Within rev-vdW-DF2//r2SCAN+rVV10, the etch step (*O)2SiF2 + H2O(g) → (*O)SiF2(OH) + *OH (H2O breaking the Si-O back bond; once the site has reacted with 1 HF) on α-quartz SiO₂(101̄0) with 7.6 × 10¹⁴ vicinal silanols cm⁻² (1.31 nm² cell) (remark: r2SCAN+rVV10 missed its lab check on barriers; a higher saddle may lie on the way) is found to have an activation barrier (from the adsorbed state) of 1.23 eV, a transition-state energy (relative to the separated reactants) of 0.53 eV and a reverse barrier of 0.99 eV.